amorphous oxide of Ga and Zn in the atomic ratio 2:1, Ga atom (bonded to 4 O; 3.34 Å from the defect) at an O vacancy holding one H (charge -1; as H on metal; the missing O was bonded to 2 Ga and 2 Zn; nearest metals Ga at 1.6 Å, Ga at 2.1 Å, Zn at 2.4 Å, Zn at 3.3 Å and Zn at 3.4 Å) by r2SCAN meta-GGA (remark: not checked against measurements; a learned potential made the glass; metals trap two of the electrons; includes a lasting rearrangement of the glass; without the cell's charged background, about 0.2 eV higher per unit of positive charge; with the core hole its sign may differ) → initial-state chemical shift of the Ga 1s binding energy from its mean in the defect-free film -0.25 eV, initial-state chemical shift of the Ga 1s XPS binding energy from the same atom's defect-free value -0.01 eV
diamond (C), Sn–C defect pair (Sn_C–C_i), charge -2, Cs symmetry, local vibrational mode: the highest of 6 found about its light atoms, mainly a stretch of C-C by RPBE at r2SCAN's lattice (remark: the defect has a further local mode, which wasn't calculated) → harmonic vibrational frequency 1846 cm-1